| Crystal | Symmetry | Case | Method | Remark | Result |
|---|---|---|---|---|---|
| monoclinic HfO2 | - | Ca–S complex (Ca_Hf–S_O), charge +1, spin 1/2, on the O site with 3 Hf at a mean 2.08 Å, about C1 symmetry, nucleus: O with 3 Hf at 2.04 to 2.13 Å, 2.62 Å from the atom with the most spin | hybrid DFT (HSE06) | this charge is never the stable one | ¹⁷O hyperfine coupling (Axx + Ayy + Azz)/3 -11.3 MHz; ¹⁷O dipolar hyperfine coupling T (A∥ = a_iso + 2T) -5.73 MHz; ¹⁷O CQ 0.90 MHz; nuclear quadrupole coupling asymmetry η 0.58; spin density integrated over the atom's Voronoi cell 0.036 electrons; integrated s spin density inside the atomic PAW sphere 0.002 electrons |
| HfZrO4 (hafnium zirconium oxide) | Pc, monoclinic | Al–F complex (Al_Zr–F_O), polar orthorhombic phase, Hf and Zr in alternate (001) planes, charge +1, spin 1/2, on the O site with 2 Hf and 1 Zr at a mean 2.11 Å, about C1 symmetry, nucleus: O with 1 Al at 1.89 Å, 1 Hf at 2.30 Å and 1 Zr at 2.60 Å, with the most spin | hybrid DFT (HSE06) | a lower, rearranged state exists | ¹⁷O hyperfine coupling (Axx + Ayy + Azz)/3 -51.7 MHz; ¹⁷O dipolar hyperfine coupling T (A∥ = a_iso + 2T) -110 MHz; ¹⁷O CQ -11.3 MHz; nuclear quadrupole coupling asymmetry η 0.43; spin density integrated over the atom's Voronoi cell 0.712 electrons; integrated s spin density inside the atomic PAW sphere 0.012 electrons |
| α-Al2O3 | R-3c, rhombohedral | C–La complex (C_Al–La_Al), charge -2, spin 1/2, about C1 symmetry, nucleus: O with 1 C at 1.41 Å, 2 Al at 1.87 to 1.91 Å and 1 La at 2.19 Å, 1.41 Å from the atom with the most spin | r2SCAN on HSE06 geometries | in a test radical the isotropic part was over 25% off the all-electron value | ¹⁷O hyperfine coupling (Axx + Ayy + Azz)/3 -19.9 MHz; ¹⁷O dipolar hyperfine coupling T (A∥ = a_iso + 2T) -9.57 MHz |
| β-Ga2O3 | - | C–Fe complex (C_O–Fe_Ga), charge +1, spin 2, on the Ga site with 6 O at a mean 2.00 Å and the O site with 3 Ga at a mean 1.87 Å, about Cs symmetry, nucleus: O with 3 Ga at 1.83 to 2.08 Å and 1 Fe at 2.10 Å, 2.1 Å from the atom with the most spin, mean of 2 alike | DD-PBE0 on HSE06 geometries | may be spin-contaminated | ¹⁷O hyperfine coupling (Axx + Ayy + Azz)/3 -10.2 MHz; ¹⁷O dipolar hyperfine coupling T (A∥ = a_iso + 2T) -2.31 MHz; ¹⁷O CQ -2.60 MHz; spin density integrated over the atom's Voronoi cell 0.043 electrons |
| MgO | Fm-3m | Sc on Mg's site next to Sc on Mg's site, charge 0, spin 1, about D2h symmetry, nucleus: O with 6 Mg at 2.06 to 2.11 Å, 4.77 Å from the atom with the most spin, mean of 4 alike | PBEsol on HSE06 geometries | - | ¹⁷O hyperfine coupling (Axx + Ayy + Azz)/3 -1.82 MHz; ¹⁷O dipolar hyperfine coupling T (A∥ = a_iso + 2T) -0.07 MHz; ¹⁷O CQ 0.14 MHz; spin density integrated over the atom's Voronoi cell 0.001 electrons |
| α-quartz SiO2 | P3221, trigonal | Al–Na complex (Al_Si–Na_i), charge +1, spin 1/2, about C1 symmetry, nucleus: O with 1 Si at 1.68 Å and 1 Al at 1.81 Å, with the most spin | PBEsol on HSE06 geometries | HSE06, which gave the structure, may spread the hole too far | ¹⁷O hyperfine coupling (Axx + Ayy + Azz)/3 -18.4 MHz; ¹⁷O dipolar hyperfine coupling T (A∥ = a_iso + 2T) -67.5 MHz; ¹⁷O CQ -5.58 MHz; spin density integrated over the atom's Voronoi cell 0.442 electrons |
| baddeleyite (ZrO2) | - | N–Y complex (N_O–Y_Zr), charge -1, spin 1/2, on the O site with 4 Zr at a mean 2.21 Å, about C1 symmetry, nucleus: O with 4 Zr at 2.14 to 2.34 Å, 2.62 Å from the atom with the most spin | DD-PBE0 on HSE06 geometries | this charge is never the stable one | ¹⁷O hyperfine coupling (Axx + Ayy + Azz)/3 -12.3 MHz; ¹⁷O dipolar hyperfine coupling T (A∥ = a_iso + 2T) -5.42 MHz; ¹⁷O CQ -0.78 MHz; spin density integrated over the atom's Voronoi cell 0.031 electrons |
| C-type Y2O3 | - | substitutional Ca impurity at the Y site (Ca_Y), charge 0, spin 1/2, on the Y site with 6 O at a mean 2.28 Å, about C1 symmetry, nucleus: O with 3 Y at 2.24 to 2.28 Å and 1 Ca at 2.37 Å, 2.96 Å from the atom with the most spin | r2SCAN on HSE06 geometries | a lower, rearranged state exists; in a test radical the isotropic part was over 25% off the all-electron value | ¹⁷O hyperfine coupling (Axx + Ayy + Azz)/3 -5.07 MHz; ¹⁷O dipolar hyperfine coupling T (A∥ = a_iso + 2T) -7.02 MHz |
| zircon (ZrSiO4) | - | Al–Y complex (Al_Si–Y_Zr), charge -1, spin 1/2, about Cs symmetry, nucleus: O with 1 Al at 1.80 Å, 1 Zr at 2.28 Å and 1 Y at 2.30 Å, with the most spin | r2SCAN on HSE06 geometries | in a test radical the isotropic part was over 25% off the all-electron value | ¹⁷O hyperfine coupling (Axx + Ayy + Azz)/3 -85.2 MHz; ¹⁷O dipolar hyperfine coupling T (A∥ = a_iso + 2T) -112 MHz |
| rutile TiO2 | P42/mnm, tetragonal | substitutional W impurity at the Ti site (W_Ti), charge 0, spin 1, about Cs symmetry, nucleus: O with 2 Ti at 1.95 to 2.00 Å and 1 W at 1.99 Å, 4.6 Å from the atom with the most spin, mean of 2 alike | hybrid DFT (HSE06) | - | ¹⁷O hyperfine coupling (Axx + Ayy + Azz)/3 1.54 MHz; ¹⁷O dipolar hyperfine coupling T (A∥ = a_iso + 2T) -3.13 MHz; spin density integrated over the atom's Voronoi cell 0.044 electrons; local p-channel spin population (PAW-sphere projection) 0.011 electrons |
| zircon-type HfSiO4 | - | Si–H complex (Si_Hf–H_i), charge +2, spin 1/2, about C1 symmetry, nucleus: O with 1 Si at 1.67 Å and 1 Hf at 2.15 Å, with the most spin | hybrid DFT (HSE06) | - | ¹⁷O hyperfine coupling (Axx + Ayy + Azz)/3 -48.7 MHz; ¹⁷O dipolar hyperfine coupling T (A∥ = a_iso + 2T) -116 MHz; ¹⁷O CQ -12.6 MHz; nuclear quadrupole coupling asymmetry η 0.66; spin density integrated over the atom's Voronoi cell 0.748 electrons; integrated s spin density inside the atomic PAW sphere 0.011 electrons |
| B4 ZnO | - | substitutional Ru impurity at the Zn site (Ru_Zn), charge 0, spin 2, about Cs symmetry, nucleus: O with 4 Zn at 1.96 to 1.98 Å, 5.0 Å from the atom with the most spin, mean of 4 alike | PBEsol on HSE06 geometries | - | ¹⁷O hyperfine coupling (Axx + Ayy + Azz)/3 -0.64 MHz; ¹⁷O dipolar hyperfine coupling T (A∥ = a_iso + 2T) -0.20 MHz; spin density integrated over the atom's Voronoi cell 0.004 electrons |